Calculations on TlCa4GdTh3Br23 in Pm with r2SCAN+rVV10 yield an energy of formation of -1.97 eV per atom.

With DFT (r2SCAN), we obtain for Ba4Mo3O12(SeO3) in P1, #1 a volume of 17.3 Å³ per atom.

Calculations on H8Si12C4O23F2 in P1 with DFT (r2SCAN) yield a shear modulus of 27 GPa and a Young's modulus of 62 GPa.

With DFT (r2SCAN), we obtain for Ta2FeAl3 in R-3m, #166 a volume of 14.9 Å³ per atom.

Calculations on Pd3Au7 in P-6, #174 with DFT (r2SCAN) yield a net moment of 0.00 μB per atom.

With hybrid DFT (HSE06), we obtain for La3ThW6O24 in P-1, #2 a volume of 15.1 Å³ per atom.

Calculations on BaHg3ZnTe5 in P212121, #19 with r2SCAN+rVV10 yield an energy above competing phases of 38 meV/atom.

Calculations on Mn2FeVN4 in P4/mmm, #123 with DFT (r2SCAN) yield a density of 6.25 g/cm³, an energy above competing phases of 98 meV/atom, a cohesive energy of 4.94 eV/atom and a states at Fermi level of 0.50 per eV per atom.

With the study of a defect (r2SCAN, against HSE06's band edges), we obtain for Ni on Cu's site in Rb2Cu2TeS in P21/m a defect's formation energy in mid-gap, under the growth that favours it of 0.77 eV.

Calculations on NaAlSi in P63/mmc, #194 with DFT (r2SCAN) yield a net moment of 0.00 μB per atom.

Calculations on ZrNiAs in Pnma, #62 with DFT (PBEsol) yield a density of 8.31 g/cm³, an energy above competing phases of -28 meV/atom and a states at Fermi level of 0.48 per eV per atom.

Calculations on dysprosium sesquioxide (Dy2O3) in R-3c, #167 with DFT (r2SCAN) yield a shear modulus of 67 GPa and a Young's modulus of 176 GPa. Experiment gives Dy2O3 (Ia-3) a shear modulus of 65 GPa (ceramic, 298 K, extrapolated to zero porosity) and a Young's modulus of 170 GPa (nonporous).